First-principles data

Compound  Symmetry  Method  Formation energy from the elements [eV atom⁻¹]  measured
AlPrSi2  P-3m1  r2SCAN  -0.52  -
I3Zr  C2/c  r2SCAN+D4  -1.09  I3Zr (phase not stated): formation enthalpy = -397.48 kJ/mol (298 K)
GdPtSi  I41md  r2SCAN  -1.23  -
GeSn2Sr6  P-62m  r2SCAN  -0.68  -